Simulation summary

compound, method, shortest C-H distance [Å], longest C-H distance [Å], C-C distance [Å]
gaseous cyclo[CH(CH3)CH2CH2CH2CH2CH2], PBE0-D3(BJ), 1.090, 1.10, 1.52